compound & case & theory & remark & isotropic ¹¹⁵In hyperfine coupling [MHz] & principal ¹¹⁵In hyperfine value (smallest in size) [MHz] & principal ¹¹⁵In hyperfine value (middle in size) [MHz] & principal ¹¹⁵In hyperfine value (largest in size) [MHz] \\
\hline
amorphous InGaZnO4 of low density (4.75 g/cm³) & In atom (neighbours O at 2.06, 2.12, 2.13, 2.18 and 2.20 Å; nearest metal Ga at 3.01 Å; 4.63 Å from the defect) at an O vacancy (charge +1; the missing O was bonded to 2 Ga and 1 Zn; nearest metals Ga at 1.7 Å, Ga at 1.9 Å, Zn at 2.3 Å, Ga at 3.6 Å and In at 3.8 Å) & LAK on r²SCAN geometries & not checked against measurements; a learned potential made the glass; the isotropic part lacks core polarization; this form is never the stable one in HSE06 & 126 & 121 & 121 & 136 \\